First-principles data

BaCu$_5$As$_3$ (space group Cmcm) was studied in r2SCAN, where its mean Bader charge (Ba) equals 1.31 e, its mean Bader charge (Cu) equals 0.17 e and its mean Bader charge (As) equals -0.73 e.
YCu5S4 (space group Immm) was studied in r2SCAN, where its mean Bader basin volume (Y) equals 13.6 Å³, its mean Bader basin volume (Cu) equals 13.2 Å³ and its mean Bader basin volume (S) equals 21.1 Å³.
Na$_2$SrCeBr$_8$ (space group P2/m) was studied in r2SCAN+rVV10 shifted to the HSE06 gap, where its refractive index at long wavelengths equals 1.88, its electronic permittivity equals 3.53, its refractive index at 589 nm equals 2.17, its birefringence at long wavelengths equals 0.032, its birefringence at 589 nm equals 0.146 and its onset of direct absorption at 1 per μm equals 1.88 eV.
Within r2SCAN, Cu$_2$O (space group Imma) is found to have a nearest neighbours (Cu–O) of 1.85 Å.